DFT results

Compound & Case & Theory & Remark & Result \\
\hline
β-Si$_3$N$_4$(0001) passivated by 6.0 NH$_2$ and 6.0 NH per nm² & etch step (*N)2(*NH)SiF + H2O(g) → (*N)2SiF(OH)···*NH2 (H2O adding across the Si-N back bond (to *NH)), 1.50 nm² supercell & rev-vdW-DF2//r2SCAN+rVV10 & not checked against measurements & adsorption energy before reaction (negative if bound) -0.40 eV; reaction energy (from the separated reactants to the product) 0.61 eV \\
Si(100)-(2×1):H with one H on each dimer atom & etch step (*Si)2(*SiH)SiH + Br2(g) → (*Si)2SiHBr + *SiHBr (Br2 breaking the Si-Si dimer bond), 1.18 nm² supercell & r2SCAN+rVV10 & not checked against measurements & adsorption energy before reaction (negative if bound) -0.36 eV; reaction energy (from the separated reactants to the product) -2.66 eV \\
amorphous SiO$_2$ with a surface OH concentration of 4.1 × 10¹⁴ cm⁻² & etch step (*O)Si(OH)3 + H2O(g) → *OH + Si(OH)4(g) (H2O breaking the last Si-O back bond, with a neighbouring group of the surface as the proton's relay; once the site has reacted with 2 H2O), Si site with initial Si-O bond lengths of 1.61, 1.61, 1.63 and 1.65 Å, cleavage of the 1.63 Å bond, 1.45 nm² surface cell & HSE06-D3(BJ)//r2SCAN+rVV10 with a ωB97M-V cluster correction & not checked against measurements; one patch of a glass that a learned potential made; one site of one small amorphous model; the surface is metastable, as it has a lower form & adsorption energy before reaction (negative if bound) -0.68 eV; reaction energy (from the separated reactants to the separated products) 0.86 eV; reaction energy (from the separated reactants to the adsorbed products, before desorption) -0.23 eV; desorption energy of the gaseous product 1.09 eV \\
α-AlF3(01-12) at its fivefold site & ligand transfer F* + AlCl3 → Cl* + AlFCl2, which hands Cl to a top Al atom (originally bonded to 5 F), 1.92 nm² cell & r2SCAN+rVV10 & not checked against measurements & adsorption energy before reaction (negative if bound) -2.88 eV \\
otherwise H-terminated 4H-SiC(000$\bar{1}$) & reaction C2H2(g) → C2H2* (addition to dangling bonds; one C atom bonds to each site) at two neighbouring top atoms (bare C and bare C), 0.98 nm² supercell & HSE06-D3(BJ)//r2SCAN+rVV10 & not checked against measurements & adsorption energy before reaction (negative if bound) -0.28 eV; reaction energy (from the separated reactants to the product) -4.75 eV \\
clean Si(001)-2×1, with one P atom in the nearest like top site that isn't bonded to the site & reaction AsH3(g) → AsH2* + H* (dissociative adsorption) at the two atoms of one dimer (bare Si and bare Si), 2.36 nm² cell & r2SCAN+rVV10 & not checked against measurements; the adsorbed state is at another site & adsorption energy before reaction (negative if bound) -1.03 eV \\
bare amorphous Al2O3 & reaction HfCl4 → HfCl3* + Cl* (dissociative adsorption), 1.11 nm² cell & HSE06-D3(BJ)//r2SCAN+rVV10 & not checked against measurements; one patch of a glass that a learned potential made & adsorption energy before reaction (negative if bound) -3.25 eV; reaction energy (from the separated reactants to the product) -3.44 eV \\
otherwise H-terminated Si(001)-(2×1) with a top layer of Ge & reaction B2H6(g) → BH3* + BH3(g) (dissociative adsorption) at the two atoms of one dimer (bare Ge and bare Ge), 2.36 nm² supercell & RPBE//r2SCAN+rVV10 & not checked against measurements & adsorption energy before reaction (negative if bound) 0.19 eV; reaction energy (from the separated reactants to the separated products) 0.94 eV \\
H/Ge(111) & reaction SiH4(g) + H* → SiH3* + H2(g) (exchange with a surface group; the molecule's Si atom gives one of its own H atoms to the leaving group, and takes the surface's) at a surface Ge atom, 1.25 nm² supercell & rev-vdW-DF2//r2SCAN+rVV10 & not checked against measurements & adsorption energy before reaction (negative if bound) -0.14 eV; reaction energy (from the separated reactants to the separated products) -0.33 eV; reaction energy (from the separated reactants to the adsorbed products, before desorption) -0.37 eV; desorption energy of the gaseous product 0.04 eV \\
AlN(10$\bar{1}$0) (clean surface) & etch step CH3F(g) → CH3 (on 1 N) + F (on 1 Al) (CH3F breaking its C-F bond), cell area 0.93 nm² & HSE06-D3(BJ)//r2SCAN+rVV10 & not checked against measurements & adsorption energy before reaction (negative if bound) -0.89 eV; reaction energy (from the separated reactants to the product) -3.74 eV \\
bare α-MoO3(010) & ligand transfer O* + BF3 → O-BF2* + F*, which hands F to a top Mo atom (originally bonded to 6 O), 1.29 nm² cell & rev-vdW-DF2//r2SCAN+rVV10 & not checked against measurements; the slab may be too thin & adsorption energy before reaction (negative if bound) -0.17 eV \\
clean ($\bar{1}$11) facet of m-HfO$_2$ & ligand transfer O* + MoF6 → O-MoF5* + F*, which hands F to a top Hf atom (originally bonded to 6 O), 1.31 nm² supercell & RPBE//r2SCAN+rVV10 & not checked against measurements & adsorption energy before reaction (negative if bound) -0.94 eV; reaction energy (from the separated reactants to the product) -1.29 eV; reaction energy (from the separated reactants to the product, at the best site found) -2.15 eV \\
hydroxylated wurtzite ZnO(0001) surface with a bridging OH density of 5.6 nm⁻² & reaction O-H* + GaEt3 → O-GaEt2* + C2H6 (first ligand exchange), 1.08 nm² supercell & r2SCAN+rVV10 & not checked against measurements; the polar slab has an unscreened field & adsorption energy before reaction (negative if bound) -1.79 eV; reaction energy (from the separated reactants to the separated products) -2.29 eV; reaction energy (from the separated reactants to the separated products, at the best site found) -2.44 eV; reaction energy (from the separated reactants to the adsorbed products, before desorption) -2.57 eV; desorption energy of the gaseous product 0.28 eV \\
hydroxylated beta-Ga$_2$O$_3$ (010) surface with 5.8 terminal and 5.8 bridging OH groups per square nanometre & reaction OH* + CF3COOH → O2CCF3* + H2O (surface group's replacement), 1.37 nm² supercell & RPBE//r2SCAN+rVV10 & not checked against measurements & adsorption energy before reaction (negative if bound) -0.35 eV; reaction energy (from the separated reactants to the separated products) -0.17 eV; reaction energy (from the separated reactants to the separated products, at the best site found) -0.27 eV; reaction energy (from the separated reactants to the adsorbed products, before desorption) -0.29 eV; desorption energy of the gaseous product 0.12 eV \\